Simulation summary

compound  space group  system  lab value  theory  remark  result
Sn2Cd2SSe3  R3m  +2% isotropic strain within the (10-10) plane  -  HSE06  -  calculated smallest direct gap 0.801 eV
NiFeSi2O6  R-3  ε_biax = +2% in the (0001) plane, all other strains zero  -  MACE-MPA-0 (machine-learned potential)  -  energy relative to the unstrained cell 8.577 meV/atom; mean in-plane stress, positive in tension 5.914 GPa
MoSSe  P3m1  -  -  GFN1-xTB (tight binding)  doubtful: it relaxed to a cell whose proportions differ from the given one's by over 8%  volume 19 Å³/atom
In2Sc2YN5  Imm2  -  -  PBEsol  -  electron effective mass 0.27 m_e
VSe2  P-3m1  on the lattice of SnSe2  -  PBE  -  density of states within about 0.2 eV of the Fermi level 1.166 states/eV per atom; spin polarisation near the Fermi level 81.46 %; largest spin moment on one atom 1.844 μB
Sr2TiFeO6  Fm-3m  -  -  AM05  doubtful  volume 11 Å³/atom
Au5CuSn6  P-3m1  +0.8% biaxial strain in the (0001) plane  -  r²SCAN  -  density of states within about 0.4 eV of the Fermi level 0.321 states/eV per atom; energy relative to the unstrained cell 1.426 meV/atom; mean in-plane stress, positive in tension 1.265 GPa
maricite sodium manganese phosphate  Pnma  -0.5% isotropic strain within the (100) plane  -  r²SCAN  not the ground state  magnetic moment 0.7 μB/atom
CO2  P6222  -  -  HSEsol  -  calculated band gap 8.4 eV
Zn2As3I  C2/c  +1.5% [010] uniaxial strain  -  PBE  -  volume 24 Å³/atom
fcc niobium  -  -  Nb (bc cubic, Im-3m): density 8.57 g/cm³ (293 K)  r²SCAN  -  density 8.278 g/cm³; mean distance to the nearest neighbour 2.976 Å; lattice constant a 4.209 Å; mean distance from the Nb site to its 12 nearest neighbours 2.976 Å
1T-LiTiSe2  P-3m1  -  -  PBEsol  -  resistivity times mean free path, ρλ (in the basal plane) 11.71 10⁻¹⁶ Ω m²; resistivity times mean free path, ρλ (along c) 40.76 10⁻¹⁶ Ω m²
CoMnF4  Cmmm  -  -  CHGNet 0.3.0 (machine-learned potential)  -  volume 13 Å³/atom
TiSi2O6  C222  -  -  PBEsol  -  calculated band gap 4.1 eV
Al2GaInN4  P3m1  -  -  r²SCAN  doubtful: it includes the strain energy of another functional's geometry  formation energy -0.9 eV/atom
Ti2ZrTaO8  Cmm2  -  -  WC  -  magnetic moment 0.1 μB/atom